crystal & space group & system & theory & result \\
\hline
ScOs2 & P63/mmc & +1% uniaxial strain along [1-100] & PET-OMat-S (machine-learned potential) & energy difference ΔE with respect to the unstrained lattice 0.843 meV/atom; axial stress under uniaxial loading (tensile positive) 1.591 GPa \\
Mo5As4 & No. 87 & +1.12% shear strain between [100] and [001] & CHGNet 0.3.0 (machine-learned potential) & energy difference ΔE with respect to the unstrained lattice 0.114 meV/atom; shear stress component 0.194 GPa \\
rock-salt LaAs & Fm-3m & -1.5% biaxial strain in the (110) plane, other dimensions held & DFT (PBE) & energy difference ΔE with respect to the unstrained lattice 7.131 meV/atom; average in-plane stress (tensile positive) -2.506 GPa \\
Cu2O & Pn-3m & +1.5% uniaxial strain along [111] & PBE+U & energy difference ΔE with respect to the unstrained lattice 0.105 meV/atom; axial stress under uniaxial loading (tensile positive) 0.144 GPa \\
Rb8SnGeS8 & F-43m & +1.5% uniaxial strain along [001], other dimensions held & DFT (PBEsol) & energy difference ΔE with respect to the unstrained lattice 0.530 meV/atom; axial stress under uniaxial loading (tensile positive) 0.393 GPa \\
Pb2MgSSe2 & No. 71 & +2% biaxial strain in the (010) plane & MACE-MPA-0 (machine-learned potential) & energy difference ΔE with respect to the unstrained lattice 7.363 meV/atom; average in-plane stress (tensile positive) 2.116 GPa \\
β-gallium(II) sulfide & No. 194 & +1.6% biaxial strain in the (0001) plane, other dimensions held & PBE+D3(BJ) & energy difference ΔE with respect to the unstrained lattice 4.133 meV/atom; average in-plane stress (tensile positive) 2.108 GPa \\
Zn4S3Se & P3m1 & -2% uniaxial strain along [11-20] & Stillinger-Weber (force field) & energy difference ΔE with respect to the unstrained lattice 2.028 meV/atom; axial stress under uniaxial loading (tensile positive) -1.629 GPa \\
Y3Sc3InN7 & No. 160 & -1.5% uniaxial strain along [0001] & DFT (PBE) & energy difference ΔE with respect to the unstrained lattice 2.975 meV/atom; axial stress under uniaxial loading (tensile positive) -4.693 GPa \\
Li2CdSiS4 & No. 82 & -3% uniaxial strain along [001] & PBE+D3(BJ) & energy difference ΔE with respect to the unstrained lattice 1.530 meV/atom; axial stress under uniaxial loading (tensile positive) -0.748 GPa \\
zinc telluride & No. 216 & +1.5% biaxial strain in the (001) plane & SCAN & energy difference ΔE with respect to the unstrained lattice 2.536 meV/atom; average in-plane stress (tensile positive) 1.007 GPa \\
ordered Sn0.125Si0.875 & No. 8 & +3% uniaxial strain along [100] & GFN1-xTB (tight binding) & energy difference ΔE with respect to the unstrained lattice 6.523 meV/atom; axial stress under uniaxial loading (tensile positive) 3.043 GPa \\
Pb3Sn2S5 & C2/m & +1.12% shear strain between [100] and [010] & DFT (r2SCAN) & energy difference ΔE with respect to the unstrained lattice -4.666 meV/atom; shear stress component 0.196 GPa \\
GaAlNP & Cm & -1.6% biaxial strain in the (001) plane & DFT (r2SCAN) & energy difference ΔE with respect to the unstrained lattice 5.609 meV/atom; average in-plane stress (tensile positive) -3.744 GPa \\
CuAu-type copper indium diselenide & - & +3% uniaxial strain along [001] & PBE+D3(BJ) & energy difference ΔE with respect to the unstrained lattice 2.349 meV/atom; axial stress under uniaxial loading (tensile positive) 1.118 GPa \\
FeSn2 & Fmmm & +2% uniaxial strain along [001] & CHGNet 0.3.0 (machine-learned potential) & energy difference ΔE with respect to the unstrained lattice 1.403 meV/atom; axial stress under uniaxial loading (tensile positive) 1.097 GPa \\
ordered Sn0.5Si0.5C & No. 115 & +1% biaxial strain in the (100) plane & PET-OMat-S (machine-learned potential) & energy difference ΔE with respect to the unstrained lattice 3.172 meV/atom; average in-plane stress (tensile positive) 3.818 GPa \\
La2ScInO6 & No. 14 & +1.2% biaxial strain in the (001) plane & MACE-MPA-0 (machine-learned potential) & energy difference ΔE with respect to the unstrained lattice 3.040 meV/atom; average in-plane stress (tensile positive) 2.876 GPa \\
GeSb2Se4 & - & 2D sheet, +2% uniaxial strain in its plane, at right angles to a shortest lattice vector, other dimensions held & DFT (LDA) & energy difference ΔE with respect to the unstrained lattice 2.314 meV/atom; uniaxial stress as force per unit width (positive for tension) 1.785 N/m \\
Sn5Ge3Si4 & P3m1 & -4.5% uniaxial strain along [1-100] & PET-OMat-S (machine-learned potential) & energy difference ΔE with respect to the unstrained lattice 13.93 meV/atom; axial stress under uniaxial loading (tensile positive) -3.468 GPa \\
ilmenite-type MnSnO3 & R-3 & -2.25% biaxial strain in the (0001) plane & rigid-ion Morse (force field) & energy difference ΔE with respect to the unstrained lattice 12.16 meV/atom; average in-plane stress (tensile positive) -7.265 GPa \\
high quartz (silica) & - & +4.5% uniaxial strain along [1-100], other dimensions held & non-SCC DFTB (tight binding) & energy difference ΔE with respect to the unstrained lattice 17.06 meV/atom; axial stress under uniaxial loading (tensile positive) 9.318 GPa \\
ordered Ge0.25Si0.75 & No. 156 & -1% biaxial strain in the (10-10) plane & DFT (LDA) & energy difference ΔE with respect to the unstrained lattice 2.729 meV/atom; average in-plane stress (tensile positive) -2.216 GPa \\
ordered CdSe0.5Te0.5 & No. 31 & +6.75% shear strain between [001] and [100] & DFT (PBEsol) & energy difference ΔE with respect to the unstrained lattice 5.280 meV/atom; shear stress component 0.802 GPa \\